First-principles data

cubic Ca4Pt (Pm-3m) / HISS / minimum optical phonon frequency ω_min at the Γ point (imaginary modes negative): 54.61 cm⁻¹